DFT results

At the r²SCAN level, Li$_{2}$Ba$_{2}$ZrS$_{5}$ (C2/m, No. 12) (-0.5% biaxial strain parallel to (001)) shows a maximum distance from Zr to its first-shell neighbors of 2.657 Å and an ε$_{⊥}$ (normal to the (001) plane) of 0.462 %.
At the r²SCAN level, Zr$_{4}$RuCu (Cmmm, No. 65) (+1% biaxial strain parallel to (100)) shows a maximum distance from Zr to its first-shell neighbors of 3.317 Å and an ε$_{⊥}$ (normal to the (100) plane) of -0.971 %.
At the r²SCAN level, ZrRhPdAu (Pmmm, No. 47) (uniaxial strain ε = +0.8% along [010]) shows a maximum distance from Zr to its first-shell neighbors of 2.927 Å and an average strain perpendicular to the loading direction of -0.271 %.
According to r²SCAN, SrZrSi$_{2}$O$_{7}$ (C2, No. 5) (+1% biaxial strain parallel to (001)) has a maximum distance from Zr to its first-shell neighbors of 2.161 Å and an ε$_{⊥}$ (normal to the (001) plane) of -1.046 %.
At the r²SCAN level, zirconium monogermanide (Cmcm, No. 63) (+1.5% biaxial strain parallel to (001)) shows a maximum distance from Zr to its first-shell neighbors of 3.073 Å and an ε$_{⊥}$ (normal to the (001) plane) of -1.219 %.
According to r²SCAN, Ba$_{2}$YZrO$_{6}$ (C2/m, No. 12) (+2.4% biaxial strain parallel to (001)) has a maximum distance from Zr to its first-shell neighbors of 2.111 Å and an ε$_{⊥}$ (normal to the (001) plane) of -1.955 %.
According to r2SCAN+D3(BJ), Zr$_{3}$S$_{3}$SeTe$_{2}$ (Cm, No. 8) (-3% biaxial strain parallel to (001)) has a maximum distance from Zr to its first-shell neighbors of 2.931 Å and an ε$_{⊥}$ (normal to the (001) plane) of 1.363 %.
According to r²SCAN, Zr4CN (Cmmm) (-1% biaxial strain in the (010) plane) has a maximum distance from Zr to its first-shell neighbors of 2.300 Å and an ε$_{⊥}$ (normal to the (010) plane) of 0.616 %.
According to r²SCAN, zirconium molybdate (Pmn2$_{1}$, No. 31) (uniaxial strain ε = -1% along [010]) has a maximum distance from Zr to its first-shell neighbors of 2.115 Å and an average strain perpendicular to the loading direction of 0.293 %.
According to r²SCAN, Zr2Ta2SiGe (Imma) has a maximum distance from Zr to its first-shell neighbors of 2.828 Å.
At the r²SCAN level, Mg$_{2}$HfZrN$_{4}$ (P2/m, No. 10) (+3.6% biaxial strain parallel to (010)) shows a maximum distance from Zr to its first-shell neighbors of 2.274 Å and an ε$_{⊥}$ (normal to the (010) plane) of -1.118 %.
At the r²SCAN level, ZrCoZn (Cmcm) (+1.6% uniaxial strain along [001]) shows a maximum distance from Zr to its first-shell neighbors of 3.350 Å and an average strain perpendicular to the loading direction of -0.493 %.
At the r²SCAN level, C49 zirconium disilicide (-3% biaxial strain parallel to (001)) shows a maximum distance from Zr to its first-shell neighbors of 2.888 Å and an ε$_{⊥}$ (normal to the (001) plane) of 1.665 %.
At the r²SCAN level, ZrIrCu (Cmcm) (at 20 GPa) shows a maximum distance from Zr to its first-shell neighbors of 3.285 Å and a volume change of -8.462 %.
According to r²SCAN, Ba$_{2}$LaZrO$_{6}$ (C2/m, No. 12) (uniaxial strain ε = -1.6% along [010]) has a maximum distance from Zr to its first-shell neighbors of 2.114 Å and an average strain perpendicular to the loading direction of 0.433 %.
According to HSE, Rb$_{2}$ZrCl$_{2}$I$_{4}$ (C2/m, No. 12) (+0.5% biaxial strain parallel to (001)) has a maximum distance from Zr to its first-shell neighbors of 2.435 Å and an ε$_{⊥}$ (normal to the (001) plane) of -0.553 %.
At the r2SCAN+D3(BJ) level, zirconium triselenide (P2$_{1}$/m, No. 11) (+1.5% biaxial strain parallel to (001)) shows a maximum distance from Zr to its first-shell neighbors of 2.918 Å and an ε$_{⊥}$ (normal to the (001) plane) of -0.801 %.
At the r²SCAN level, Zr8AgAuIn2 (C2/m) (+1% biaxial strain in the (001) plane) shows a maximum distance from Zr to its first-shell neighbors of 3.195 Å and an ε$_{⊥}$ (normal to the (001) plane) of -1.118 %.
At the r²SCAN level, PbZrO3 (P21/m) (at 4 GPa) shows a maximum distance from Zr to its first-shell neighbors of 2.315 Å and a volume change of -3.537 %.
According to r²SCAN, HfZrO4 (Pc) (-0.5% biaxial strain in the (001) plane) has a maximum distance from Zr to its first-shell neighbors of 2.257 Å and an ε$_{⊥}$ (normal to the (001) plane) of 0.331 %.
According to r2SCAN+D3(BJ), zirconium trisulfide (P2$_{1}$/m, No. 11) (uniaxial strain ε = -3% along [010]) has a maximum distance from Zr to its first-shell neighbors of 2.728 Å and an average strain perpendicular to the loading direction of 0.716 %.
At the r²SCAN level, CuZr2 (C2/m) (at 5 GPa) shows a maximum distance from Zr to its first-shell neighbors of 3.269 Å and a volume change of -4.195 %.
At the HSE level, ZrSi$_{2}$C$_{3}$ (Imm2, No. 44) shows a maximum distance from Zr to its first-shell neighbors of 2.217 Å.